[r2SCAN] a-InGaZnO4 model prepared by cooling at 3 K/ps, O atom (bonded to 2 In and 3 Zn; to 2 In and 2 Zn without the defect; 2.77 Å from the defect) at an O vacancy (charge 0; the missing O was bonded to 1 In, 1 Ga and 2 Zn; nearest metals Zn at 1.4 Å, Zn at 1.7 Å, In at 2.3 Å, Ga at 2.7 Å and Ga at 3.1 Å) (remark: such values missed their lab check; a learned potential made the glass; includes a lasting rearrangement of the glass): ¹⁷O QCC (C_Q) = -1.55 MHz, asymmetry parameter η of the electric field gradient tensor = 0.33